First-principles data

[r2SCAN molecular dynamics] H/Si(111) (initially one H atop each surface Si) with 5.2 × 10¹⁴ cm⁻² of added HCl, recoil ejection of SiHCl2 from the surface, COM kick to SiHCl2 along the outward normal, E_recoil = 4.954 eV, 1 Si-Si bond to slab, group's Si at depth 2.82 Å from topmost atom, A_cell = 1.15 nm², T = 0 K, one run: m(SiHCl2) within the atomic spheres at t = 346.19 fs = 0.47 μB, m(SiHCl2) within the atomic spheres at t = 477.92 fs = 0.47 μB